Computed values

When MgCdNb2S7 (C2) is calculated with MS1, the harmonic average of the effective mass of holes over crystal directions is 1.331 m₀.
We ran HSE06 on Cu3AsS4 (I-42m) (+1% uniaxial strain along [100]) and found that its energy relative to the unstrained structure is 0.329 meV/atom and its applied uniaxial stress (σ > 0 for tension) is 0.579 GPa.